Computed values

stannite Cu2CdSnSe4 [I-42m], Hf substituting for Sn, 1 in 4 / r²SCAN / substitution energy: -2.24 eV
Hf3MnN [Cmcm] / GGA-PBEsol / compression modulus: 187 GPa
Cr8Ru5, (10-11) film, about 8 Å thick, with Fe for the outermost Cr / r²SCAN (remark: doubtful) / total magnetic moment per atom: 0.12 μB/atom
CuTi6Se2 [P-62m] / SevenNet-0 (machine-learned potential) / second-order elastic constant C44: 33.00 GPa / max. Γ phonon freq. (computed cell): 223.0 cm-1 / Poisson's ratio (Voigt–Reuss–Hill average): 0.391 / isotropic aggregate VP: 4.693 km/s / polycrystalline transverse sound velocity: 1.984 km/s / Debye temperature from elastic constants: 265.0 K
Y2IrNi3As4 [P-4m2], Si substituting for As (site 1 of 3), 1 in 16 / PBEsol+DMFT / max. long-lived d moment (PM state): 0.148 μB / maximum instantaneous local moment of a d shell: 0.999 μB
Ru4Cs2As3P [Amm2] / GGA-PBEsol / heat of formation: -0.44 eV/atom
Ir2LaMgGe2 [P-3m1], point defect Ba_{La}, 1 in 6 / HSE (remark: doubtful) / substitution energy: 1.48 eV
IrMgSrGe2 [I-4m2], point defect Si_{Ge}, 1 in 10 / r²SCAN+SOC (remark: doubtful: it includes the strain energy of another functional's geometry) / substitution energy: -0.07 eV